First-principles data

compound; space group; functional; result
trigonal La1 Ni1 O6 Pu1; P-31c, no. 163; r2SCAN+U; volume 14 Å^3/atom
orthorhombic Al1 As1 Zr2; Amm2, no. 38; r²SCAN; "Al–As nearest-neighbor distance 2.57 Å; Zr–Al nearest-neighbor distance 2.73 Å"
TiCuGa; Immm; r²SCAN; "4p orbital population per Ga atom (occupied states) 2.7; occupied Ga 4p band center relative to the Fermi level -3.25 eV"
trigonal As2 Cs1 K1 Pb2; P3m1, no. 156; HSE06; calculated energy gap 0.7 eV